First-principles data

1. a-HfO$_2$ with a Bi$_3$Y metal gate: r2SCAN meta-GGA (remark: a learned potential made the glass) work function of the parted electrode 3.42 eV, unrelaxed work of separation 1.46 J/m²
2. a-Al$_2$O$_3$ with a CaIr metal gate: r2SCAN meta-GGA (remark: a learned potential made the glass) work function of the parted electrode 2.65 eV, unrelaxed work of separation 2.10 J/m²
3. a-HfSiO$_4$ with an Au$_3$Nb metal gate: r2SCAN meta-GGA (remark: a learned potential made the glass) work function of the parted electrode 4.68 eV, unrelaxed work of separation 0.410 J/m²
4. a-HfSiO$_4$ with a Pt$_3$Mg metal gate: r2SCAN meta-GGA (remark: a learned potential made the glass) work function of the parted electrode 3.77 eV, unrelaxed work of separation 1.44 J/m²